We ran HISS on interstitial W in diamond cubic Si (space group Fd-3m) (net spin 1 μB at charge +1 and 0 μB at charge 0) (remark: such values missed their lab check) and found that its relaxation energy in charge state +1, from the equilibrium geometry of charge state 0 is 0.10 eV, its mean number of phonons emitted (Huang–Rhys factor) on relaxing in charge state +1 from the charge 0 geometry is 4.1, its effective harmonic phonon energy of the q = +1 potential energy curve in the +1/0 configuration coordinate diagram is 25 meV, its relaxation energy in charge state 0, from the equilibrium geometry of charge state +1 is 0.10 eV, its mean number of phonons emitted (Huang–Rhys factor) on relaxing in charge state 0 from the charge +1 geometry is 3.7 and its effective harmonic phonon energy of the q = 0 potential energy curve in the +1/0 configuration coordinate diagram is 27 meV.